DFT results

SnAg2BeS4 (space group #121) by PET-OMat-S (machine-learned potential) → lowest optical phonon at the zone centre (negative if imaginary) 54.75 cm⁻¹, mean lattice thermal conductivity at 300 K 1.207 W/(m K), lattice thermal conductivity across the c axis at 300 K 1.355 W/(m K), lattice thermal conductivity along the c axis at 300 K 0.910 W/(m K), mean lattice thermal conductivity at 300 K with a single isotope of each element 1.217 W/(m K)